Calculations on AuPd$_{6}$Fe$_{2}$ (space group Fmmm) with EAM (force field) yield a lowest optical phonon at the zone centre (negative if imaginary) of 86.93 cm⁻¹.

Calculations on ZnAu$_{2}$PtSc$_{4}$(11$\bar{2}$0) surface (space group R$\bar{3}$m) (11.7 Å film) with PET-OMat-S (machine-learned potential) yield a surface energy of 1.08 J/m².